Simulation summary

formula, symmetry, method, result
monoclinic Tl8B2Se6BrCl, "Cm, #8", r2SCAN meta-GGA, calculated density 6.84 g/cm³
ilmenite CdTiO3, R-3, r2SCAN meta-GGA, computed Kane energy EP of the lowest direct interband transition 0.14 eV